Calculations on *AlH$_{3}$ → *AlH$_{2}$ + *H over Pt(111) with harmonic transition-state theory on RPBE//rev-vdW-DF2 yield a decadic logarithm of the forward rate coefficient in s⁻¹ at 200 °C of 13.0, a decadic logarithm of the forward rate coefficient in s⁻¹ at 300 °C of 13.1, a decadic logarithm of the forward rate coefficient in s⁻¹ at 400 °C of 13.1 and a log10 γ at 300 °C, γ = reaction probability per gas-surface collision of 0.0. With DFT-LDA, we obtain for Ga/Lu co-substituted AlN in the layered hexagonal phase, kept flat, with cation-site fractions of 12.5% and 12.5%, respectively (fully relaxed, single Al$_{36}$Ga$_{6}$Lu$_{6}$N$_{48}$ SQS) (remark: not checked against measurements) an energy relative to the wurtzite phase of 192.1 meV per formula unit.